Sc4SiTe3 [Pm-3m, #221] was studied in r2SCAN meta-GGA, where its formation energy from the elements equals -1.1 eV atom⁻¹.
Within GGA-PBEsol, HfIrSi [Pnma] is found to have a formation energy from the elements of -1.1 eV atom⁻¹.
ScPt5In2 [I4/mmm, #139] was studied in GGA-PBEsol, where its formation energy from the elements equals -0.7 eV atom⁻¹.
Ge2TiTe4 [C2/m, #12] was studied in GGA-PBEsol, where its formation energy from the elements equals -0.3 eV atom⁻¹.
Within r2SCAN+D3(BJ), V2Sn3Se10 [C2/m, #12] is found to have a formation energy from the elements of -0.5 eV atom⁻¹.
In4BiAs2 [P1, #1] was studied in PET-OMat-S (machine-learned potential), where its formation energy from the elements equals 0.0 eV atom⁻¹.
Within PET-MAD-S 1.6 (machine-learned potential), GeSiC [I4_1md, #109] is found to have a formation energy from the elements of 0.4 eV atom⁻¹.
Ba2CaB2O6 [R-3m] was studied in WC (remark: doubtful: it includes the strain energy of another functional's geometry), where its formation energy from the elements equals -2.9 eV atom⁻¹.